DFT results

With GGA-PBEsol, we obtain for Mn diffusion along the coincidence interface of Cu(111) with Si-terminated 3C-SiC(111) (matched at 13:9 surface cells, rotated by 13.9°, SiC strained by -1.4% and -1.4%) (remark: the same calculation in r2SCAN missed its lab check; an idealized interface) an energy penalty for substitutional occupancy by Mn relative to its most stable state there of 0.00 eV and an energy of the Mn–vacancy complex on Cu sites above the most stable Mn configuration there of 1.08 eV. Calculations on Mn diffusion in bulk fcc Cu with r²SCAN (remark: this method missed its lab check) yield an energy penalty for substitutional occupancy by Mn relative to its most stable state there of 0.00 eV and an energy of the Mn–vacancy complex on Cu sites above the most stable Mn configuration there of 1.13 eV.